Calculated properties

Formula	Symmetry	System	Functional	N(E) within ~0.4 eV of E_F [states/eV per atom]	Spin polarisation of the electronic states near the Fermi level [%]	Cell spin magnetic moment [Bohr magnetons]	Maximum site-projected spin moment [Bohr magnetons]
cubic Al2 Np1	Fd-3m	tantalum on the neptunium site, 1 in 8	r²SCAN	0.813	45.97	32.58	4.068